Computed values

When C3H8N4O2 (space group P21/c) is calculated with r2SCAN+rVV10, the K0 is 15 GPa. When Mg12In3Bi (space group P4/mmm) is calculated with DFT-r2SCAN, the K0 is 44 GPa. We ran DFT-r2SCAN on CaMgZn4 (space group F-43m) and found that its K0 is 61 GPa. When GdMg (space group P4/mmm) is calculated with DFT-r2SCAN, the K0 is 41 GPa. We ran DFT-r2SCAN on Ti2CrMnIr2Al2 (space group P-4m2) and found that its K0 is 202 GPa. We ran DFT-r2SCAN on CrMnSi2 (space group P21) and found that its K0 is 198 GPa. When Sr2Pt4Al3Ge (space group P-4m2) is calculated with DFT-r2SCAN, the K0 is 107 GPa. We ran DFT-r2SCAN on SrMg2Zn9 (space group R-3m) and found that its K0 is 70 GPa.